DFT results

formula, case, functional, remark, result
a Si dangling bond (backed by three Si) near the interface of HfO2/SiO2 on Si(001), "0.6 Å into the Si from interface 4, the lower (001) face of Si against SiO2, total charge 0, reaction: Si• + H2O → Si-OH + H", LC-ωPBE, "one path at one site in one model; the released atom ends up bonded, not free; not checked against measurements", "E_IS − E(DB⁰) − E(H2O, gas) 0.15 eV; ΔE_TS vs. DB⁰ + H2O(g) 1.55 eV; FS energy referenced to the separated reactants, neutral dangling bond and gas-phase H2O 0.48 eV"
Si dangling bond bonded to two C atoms and one N atom near the interface between nitrided SiO2 and 4H-SiC(11-20), "0.6 Å into the 4H-SiC from interface 2, total charge 0, reaction: Si• + H2O → Si-OH + H", r²SCAN+rVV10, one path at one site in one model; the bonds that change differ from those named; an end point may not be fully relaxed; the reactants have a lower arrangement; not checked against measurements, "E_IS − E(DB⁰) − E(H2O, gas) -0.41 eV"
"Si dangling bond back-bonded to three O atoms near the Si(001)/SiO2 interface, model 3", "3.6 Å into the amorphous SiO2 from interface 2, total charge 0, reaction: Si• + H2O → Si-OH + H", r²SCAN+rVV10, "one path at one site in one model; the released atom ends up bonded, not free; not checked against measurements", "E_IS − E(DB⁰) − E(H2O, gas) -0.54 eV; ΔE_TS vs. DB⁰ + H2O(g) 0.39 eV"
a Ge dangling bond (backed by two Ge and one Si) near the interface of SiO2 on relaxed Si0.25Ge0.75(001), "0.5 Å into the Si0.25Ge0.75 from interface 2, total charge 0, reaction: Ge• + H2O → Ge-OH + H", HISS, "one path at one site in one model; the released atom ends up bonded, not free; not checked against measurements", "E_IS − E(DB⁰) − E(H2O, gas) -0.04 eV; ΔE_TS vs. DB⁰ + H2O(g) 1.65 eV; FS energy referenced to the separated reactants, neutral dangling bond and gas-phase H2O 0.64 eV"